Computed values

Calculations on CsCl2 in I4/mmm (-0.5% uniaxial strain along [100]) with HSE06 hybrid DFT yield a computed energy gap of 3.36 eV.

With r2SCAN meta-GGA, we obtain for ZrNbCN in No. 123 a near-Fermi-level density of states (DOS, window half-width ≈ 0.2 eV) of 0.363 states/eV per atom, a mean Fermi speed of 7.820 10⁵ m/s, a G_VRH of 180.2 GPa, a Hill Young's modulus E_H of 445.7 GPa, an elastic stiffness constant C11 of 533.9 GPa and an elastic stiffness constant C12 of 219.2 GPa.

With HSE06 hybrid DFT, we obtain for LiZrRhGe in No. 216 a formation energy of -0.94 eV atom⁻¹.

With BEEF-vdW, we obtain for Bi4Se2S in R-3m a mean atomic volume of 32.1 Å³ per atom.

Calculations on AgGaGeSeS3 in P1 with PET-OMat-S+D3(BJ) (machine-learned potential) yield a compression modulus of 38 GPa.

With r2SCAN+SOC, we obtain for Pb3HgSeTe3 in Amm2 a formation energy of -0.36 eV atom⁻¹.

With MACE-MPA-0 (machine-learned potential), we obtain for NiRh₂ in No. 71 a compression modulus of 245 GPa.

Calculations on Ti2C in P-31m (on the lattice of W2C) with HSE06 hybrid DFT yield a near-Fermi-level density of states (DOS, window half-width ≈ 0.2 eV) of 0.733 states/eV per atom.

Calculations on NbW₂S₄Te₂ in No. 8 with rVV10 yield a near-Fermi-level density of states (DOS, window half-width ≈ 0.2 eV) of 0.423 states/eV per atom, a G_VRH of 30.03 GPa, a Hill Young's modulus E_H of 74.70 GPa and a Poisson's ratio (Hill) of 0.244.

With DFT-LDA, we obtain for Nb₂BP in No. 194 a mean atomic volume of 13.6 Å³ per atom.

Calculations on In₄AlAs₄Sb in No. 160 with PET-MAD-S 1.6 (machine-learned potential) yield a lowest zone-centre optic mode frequency (negative when imaginary) of 30.38 1/cm.

With DFT-LDA, we obtain for Cu₂CdVS₂Se₂ in No. 42 (remark: doubtful: it includes the strain energy of another functional's geometry) a formation energy of -0.46 eV atom⁻¹.